DFT results

crystal, symmetry, case, functional, result
trigonal Cs₂PoO₃, P321, -, r2SCAN+rVV10, m_e* (DOS) 2.2 m0; conduction band effective density of states N_c at 300 K 8.3e+19 per cm³; energy difference between the first and second conduction bands 0.60 eV; effective mass of a hole (m*_h) 4.2 m0; hole DOS effective mass 3.7 m0; hole effective density of states (Nv) at 300 K 1.8e+20 per cm³
orthorhombic calcium platinum germanide (Ca₄PtGe₃), Pmm2, -, DFT (r2SCAN), unscreened free-electron (Drude) plasma energy 3.02 eV; lowest principal unscreened plasma frequency 1.51 eV; energy of the lowest plasmon mode 12.66 eV; solar absorptance of an opaque sample 56 %; visible light transmission (VLT) through a 10 nm film 35 %; width of the photon-energy range with hyperbolic dispersion 0.25 eV
orthorhombic intermetallic RuPd₄Zn₅, Pmmm, recoil-free γ-ray resonance absorption by ruthenium-99, DFT (r2SCAN), isomer shift at Ru nuclei with respect to a metallic Ru absorber -0.57 mm/s; Ru quadrupole interaction eQV_zz 0.05 mm/s
tetragonal scandium iron copper carbide (Sc₂FeCuC), P4/mmm, -, DFT (r2SCAN), heat of formation -0.33 eV per atom
orthorhombic NiAsP, Pmn2₁, -, DFT (r2SCAN), heat of formation -0.34 eV per atom
orthorhombic zinc scandium rhodium oxide (ZnScRhO₄), Imma, -, r2SCAN + spin-orbit coupling, valence-band spin splitting 0.00 meV; valence-band spin-splitting strength α_v 0.00 eV Å; spin splitting of the conduction band 0.00 meV; CB spin-splitting coefficient α 0.00 eV Å
cubic intermetallic CaMgIn₂, Fm-3m, -, DFT (r2SCAN), interband contribution to ε_2 at 3 eV 16; interband contribution to ε_2 at 5 eV 2.5
cubic uranium antimonide (USb), Pm-3m, -, r2SCAN+rVV10, mean Bader effective charge Q_B of U 1.13 e; mean Bader effective charge Q_B of Sb -1.13 e
CsRb2VCl6, P21/m, -, r2SCAN+U+rVV10, volume 34.7 Å^3/atom
tetragonal Fe₄Co₂GeSi, P-4m2, -, DFT (r2SCAN), net magnetization 1.40 μB/atom
ScV2Ru3, P4/mmm, -, DFT (r2SCAN), heat of formation -0.44 eV per atom
CsBSe3, P21/c, -, r2SCAN+rVV10, linear pressure coefficient of E_g -36.2 meV/GPa; calculated hydrostatic deformation potential of the gap (dE_g/dlnV) 0.60 eV; calculated dE_g^dir/d ln V 1.67 eV; modulus of hydrostatic compression 16.7 GPa
rhombohedral copper rhodium fluoride (Cu₆RhF₁₂), R-3, -, DFT (r2SCAN), 11 component of the elastic stiffness tensor in Voigt notation 141 GPa; 12 component of the elastic stiffness tensor in Voigt notation 92.5 GPa; 13 component of the elastic stiffness tensor in Voigt notation 59.8 GPa; 33 component of the elastic stiffness tensor in Voigt notation 76.0 GPa; 44 component of the elastic stiffness tensor in Voigt notation 21.3 GPa; 14 component of the elastic stiffness tensor in Voigt notation -3.5 GPa
K11Cd2Sb5, P-1, -, hybrid DFT (HSE06), "calculated minimum vertical gap between the valence and conduction bands 1.23 eV; calculated band gap with SOC 1.11 eV; calculated direct gap E_g,dir with spin-orbit coupling included 1.11 eV"
ZnCoF5, P21/c, -, r2SCAN+U, heat of formation -2.29 eV per atom
CaNiAl, Pnma, -, DFT (r2SCAN), reflectance at a wavelength of 450 nm 61 %; reflectance at a wavelength of 550 nm 60 %; reflectance at a wavelength of 633 nm 58 %; reflectance at a wavelength of 650 nm 59 %